Computed values

crystal; case; method; remark; vibrational frequency in the harmonic approximation [cm^-1]
hydroxylated (101) face of α-cristobalite SiO2 with 4.9 OH nm⁻² present as single silanols; loss peak (mostly the O-H stretch of weakly hydrogen-bonded OH bonded to Si) in the infrared difference spectrum (after less before, reacting groups only, field normal to the surface, 20 cm-1 line width) of the step O-HfCl3* + HCOOH → O-HfCl2(O2CH)* + HCl (earlier: HfCl4 binds at O-H and loses Cl as HCl), 1.6 nm² cell; r2SCAN+rVV10; "such values missed their lab check in r2SCAN+rVV10; the product may have lower forms"; 3777